Computed values

HSE06-D3(BJ)//r2SCAN+rVV10 run on (2×1) Si(100) with one hydrogen atom chemisorbed on each atom of the surface dimers, etch step (*O)(*Si)(*SiH)SiH + HCl(g) → (*Si)(*SiH)SiHCl + *OH (HCl breaking the Si-O back bond; O inserted in one of its back bonds), simulation cell of 1.18 nm² (remark: its k-points omit Γ, so the gap may be too wide) finished: calculated Eg of the thin slab before reaction, surface states included = 2.29 eV, highest occupied level of the slab relative to the vacuum level before reaction = -5.59 eV, lowest unoccupied level of the slab relative to the vacuum level before reaction = -3.31 eV, calculated energy gap Eg of the thin slab with its surface states at the transition state = 2.29 eV, calculated thin-slab energy gap with the products still on the surface, taking surface states into account = 2.30 eV
HSE06-D3(BJ)//r2SCAN+rVV10 run on α-cristobalite SiO2(101) surface with 4.9 single silanol groups/nm², reaction O-SiH2I* + H → O-SiHI* + H2 (hydrogen abstraction by a radical; following O-H* + SiH2I2 → O-SiH2I* + HI; the grafted Si is bonded to one O of the surface), in-plane supercell area of 1.63 nm² finished: calculated thin-slab Eg including surface states prior to reaction = 6.28 eV, highest occupied level of the slab relative to the vacuum level before the reaction = -7.59 eV, slab LUMO energy relative to vacuum before the reaction step = -1.31 eV, calculated E_gap (thin slab, incl. surface states, after reaction, any gas product removed) = 2.74 eV, vacuum-aligned highest occupied eigenvalue of the slab in the final state without any gas-phase product = -6.10 eV, vacuum-referenced LUMO level of the slab after the step and desorption of any gaseous product = -3.36 eV